Computed values

MACE-MPA-0 (machine-learned potential) run on ZnGeO3 [C2/c] finished: mean atomic volume = 12.5 Å³ per atom
AM05 run on C6MoNbW4 [P-6m2, no. 187] finished: mean atomic volume = 10.4 Å³ per atom